DFT results

At the LAK on r2SCAN geometries level, an H atom (neighbours Zn at 1.68 Å (which has 4 O), Zn at 1.70 Å (4 O); nearest O at 2.40 and 2.42 Å) at interstitial H (charge 0; as H on metal; nearest metals Zn at 1.7 Å, Zn at 1.7 Å, Zn at 2.6 Å, Zn at 2.7 Å and Zn at 3.0 Å) in amorphous InGaZnO4 generated with a cooling rate of 270 K/ps (remark: a learned potential made the glass; this form is never the stable one in HSE06) shows a spin-up minus spin-down s-electron count in the atomic PAW sphere of 0.133 electrons.